* cubic gallium arsenide, +1.5% (001) biaxial strain: r2SCAN meta-GGA elastic strain energy 3.816 meV/atom, mean in-plane stress σ_∥ (positive = tensile) 1.737 GPa
* SnGe₃Si₂N₈ (Pm), uniaxial ε_[100] = -1.5%, ε_⊥ = 0: DFT (PBEsol) elastic strain energy 2.092 meV/atom, uniaxial stress (tension positive) -3.381 GPa
* MgZnO₂ (R3̄m), -1.5% (0001) biaxial strain: DFT (PBEsol) elastic strain energy 5.225 meV/atom, mean in-plane stress σ_∥ (positive = tensile) -5.706 GPa
* PbRuO₄ (P4̄2₁m), -3% (100) biaxial strain: MACE-MPA-0 (machine-learned potential) elastic strain energy 12.29 meV/atom, mean in-plane stress σ_∥ (positive = tensile) -5.109 GPa
* TaNbP₂ (Imm2), +2.25% [010] uniaxial strain: PET-MAD-S 1.6 (machine-learned potential) elastic strain energy 5.808 meV/atom, uniaxial stress (tension positive) 5.250 GPa
* Ga₅As₄Sb (Cm), uniaxial ε_[010] = +3%, ε_⊥ = 0: DFT (PBEsol) (remark: doubtful) elastic strain energy 7.806 meV/atom
* KLaTi₂O₆ (I4̄2m), -1% [001] uniaxial strain: PET-OMat-S (machine-learned potential) elastic strain energy 0.928 meV/atom, uniaxial stress (tension positive) -2.440 GPa
* W₂Si₃C₅ (R3m), +2% [0001] uniaxial strain: PET-OMAD-S (machine-learned potential) elastic strain energy 5.666 meV/atom, uniaxial stress (tension positive) 8.058 GPa
* Cd₂ZnTe₃ (Cm), uniaxial ε_[001] = +1%, ε_⊥ = 0: Stillinger-Weber (force field) elastic strain energy 0.737 meV/atom, uniaxial stress (tension positive) 0.737 GPa
* MoW₃S₈ (R3m), -1.5% (0001) biaxial strain: SevenNet-l3i5+D3(BJ) (machine-learned potential) elastic strain energy 7.142 meV/atom, mean in-plane stress σ_∥ (positive = tensile) -4.548 GPa
* GeSi4 (R-3m), +3.6% shear strain between [11-20] and [1-100]: Tersoff (force field) elastic strain energy 4.846 meV/atom, shearing stress 2.096 GPa
* L12 PtAu₃, +1% [111] uniaxial strain: MACE-MPA-0 (machine-learned potential) elastic strain energy 0.659 meV/atom, uniaxial stress (tension positive) 1.217 GPa
* PX-phase lead titanate, +1% [110] uniaxial strain: optB88-vdW elastic strain energy 0.415 meV/atom, uniaxial stress (tension positive) 0.881 GPa
* Hf4PtSi3 (Pm), +1.5% biaxial strain in the (001) plane: PET-OMat-S (machine-learned potential) elastic strain energy 6.030 meV/atom, mean in-plane stress σ_∥ (positive = tensile) 3.496 GPa
* Rb₂SiF₆ (rubidium hexafluorosilicate) (Fm3̄m), uniaxial ε_[111] = +1%, ε_⊥ = 0: DFT (PBEsol) elastic strain energy 0.112 meV/atom, uniaxial stress (tension positive) 0.369 GPa
* PbSi₅Ge₆ (P3m1), +1% [0001] uniaxial strain: SevenNet-l3i5 (machine-learned potential) elastic strain energy 0.520 meV/atom, uniaxial stress (tension positive) 0.719 GPa
* ZrS2 (P-3m1), -2.25% biaxial strain in the (0001) plane: PBE+D3(BJ) elastic strain energy 11.85 meV/atom, mean in-plane stress σ_∥ (positive = tensile) -3.933 GPa
* O1-nickel dioxide (P3̄m1), +0.75% (0001) biaxial strain: PBE+D3(BJ) elastic strain energy 1.228 meV/atom, mean in-plane stress σ_∥ (positive = tensile) 2.836 GPa
* Mo₂Pt₃Pd (Pmm2), under biaxial strain of +2% in the (001) plane, other dimensions fixed: PET-MAD-S 1.6 (machine-learned potential) elastic strain energy 19.76 meV/atom, mean in-plane stress σ_∥ (positive = tensile) 10.04 GPa
* AlTaO₄ (aluminum tantalate) (Cmc2₁), +1.5% (001) biaxial strain: MACE-MPA-0 (machine-learned potential) elastic strain energy 4.910 meV/atom, mean in-plane stress σ_∥ (positive = tensile) 4.292 GPa
* Hf₂ZrNbO₈ (Pmm2), under biaxial strain of +2% in the (001) plane, other dimensions fixed: DFT (PBEsol) (remark: doubtful) elastic strain energy 15.86 meV/atom
* AgAuTe (Cmcm), -4.5% [001] uniaxial strain: PET-OMat-S+D3(BJ) (machine-learned potential) (remark: doubtful: it relaxed to a cell whose proportions differ from the given one's by over 8%) elastic strain energy 1.647 meV/atom, uniaxial stress (tension positive) -0.513 GPa
* V6PN2 (P-31m), +4.5% shear strain between [11-20] and [1-100]: MACE-MPA-0 (machine-learned potential) elastic strain energy 4.204 meV/atom, shearing stress 2.545 GPa
* ZrMo₂O₈ (zirconium molybdate), two-dimensional crystal, biaxial in-plane strain ε = +0.5%: DFT-LDA elastic strain energy 0.359 meV/atom, mean in-plane 2D stress (positive = tensile) 0.423 N/m
* GeSi₄C₅ (I4̄m2), under biaxial strain of +2.4% in the (001) plane, other dimensions fixed: DFT-LDA elastic strain energy 18.69 meV/atom, mean in-plane stress σ_∥ (positive = tensile) 11.49 GPa
* Cs2AgSbI6 (P4/mmm), -2.25% uniaxial strain along [110]: DFT (PBE) elastic strain energy 1.379 meV/atom, uniaxial stress (tension positive) -0.433 GPa
* Zn₂Sc₃AlO₈ (R3̄m), +2% (0001) biaxial strain: rigid-ion Morse (force field) elastic strain energy 8.836 meV/atom, mean in-plane stress σ_∥ (positive = tensile) 6.081 GPa
* CrF₃ (chromium(III) fluoride) (R3̄c), under biaxial strain of +3.6% in the (0001) plane, other dimensions fixed: SevenNet-l3i5 (machine-learned potential) elastic strain energy 5.847 meV/atom, mean in-plane stress σ_∥ (positive = tensile) 2.013 GPa
* wurtzite MgTe (P63mc), -1% biaxial strain in the (0001) plane: PET-OMat-S (machine-learned potential) elastic strain energy 1.348 meV/atom, mean in-plane stress σ_∥ (positive = tensile) -0.632 GPa
* SnSiGe₂ (Pm), +4.5% [001]/[010] shear strain: GFN1-xTB (tight binding) elastic strain energy 4.471 meV/atom, shearing stress 1.250 GPa
* Cs₂PbSnI₆ (P4/m), -3.6% (001) biaxial strain: DFT (PBEsol) elastic strain energy 14.53 meV/atom, mean in-plane stress σ_∥ (positive = tensile) -1.524 GPa
* GaAl₂PAs₂ (P3m1), under biaxial strain of -3.6% in the (0001) plane, other dimensions fixed: PET-MAD-S 1.6 (machine-learned potential) elastic strain energy 34.74 meV/atom, mean in-plane stress σ_∥ (positive = tensile) -7.589 GPa